{"formula": "InGaZnO4 (amorphous)", "case": "O atom (bonded to 1 In and 3 Zn at 2.01 to 2.30 Å), sample 7, generated by quenching, no defect introduced", "xc": "LAK on r2SCAN geometries", "remark": "such values missed their lab check; a learned potential made the glass", "¹⁷O NMR quadrupolar coupling parameter C_Q [MHz]": 2.73}
{"formula": "amorphous In-Ga-Zn oxide (In:Ga:Zn = 2:1:3)", "case": "O atom (bonded to 1 In, 1 Ga and 2 Zn; 3.10 Å from the defect) at interstitial H (charge -1; as H on metal; nearest metals Zn at 1.6 Å, Zn at 1.9 Å, Zn at 2.1 Å, Zn at 2.3 Å and Zn at 3.0 Å)", "xc": "HSE06 on r2SCAN geometries", "remark": "such values missed their lab check; a learned potential made the glass; usually not the lowest form at this charge", "¹⁷O NMR quadrupolar coupling parameter C_Q [MHz]": -1.23}
{"formula": "amorphous In-Ga-Zn-O (In:Ga:Zn = 1:2:1)", "case": "O atom (bonded to 1 In and 2 Ga at 1.80 to 2.11 Å), sample 3, generated by quenching, no defect introduced", "xc": "HSE06 on r2SCAN geometries", "remark": "such values missed their lab check; a learned potential made the glass", "¹⁷O NMR quadrupolar coupling parameter C_Q [MHz]": 4.91}
{"formula": "amorphous Ga-Zn-O with Ga:Zn = 1:1", "case": "O atom (bonded to 2 Ga and 1 Zn; 2.68 Å from the defect) at interstitial H (charge +1; as a hydroxyl; nearest metals Zn at 2.4 Å, Zn at 2.4 Å, Zn at 2.5 Å, Ga at 2.6 Å and Ga at 2.7 Å)", "xc": "HSE06 on r2SCAN geometries", "remark": "such values missed their lab check; a learned potential made the glass; includes a lasting rearrangement of the glass", "¹⁷O NMR quadrupolar coupling parameter C_Q [MHz]": 4.80}